monoclinic Li$_{3}$MnCr$_{2}$S$_{6}$ (C2/m, No. 12) by r²SCAN → μ_0M_s 0.60 T
triclinic RbNp$_{2}$Cl$_{8}$ (P$\bar{1}$, No. 2) by r2SCAN+U → net magnetization 0.64 Bohr magnetons per atom
Rb3CaF6 (P-1) by r²SCAN → average atomic basin volume of rubidium from Bader analysis 25.6 Å3, average atomic basin volume of calcium from Bader analysis 11.9 Å3, average atomic basin volume of fluorine from Bader analysis 17.5 Å3
hexagonal SrSb (P6$_{3}$/mmc, No. 194) by r2SCAN+rVV10 → R at λ = 450 nm 41 %, R at λ = 550 nm 40 %, R at λ = 633 nm 32 %, R at λ = 650 nm 33 %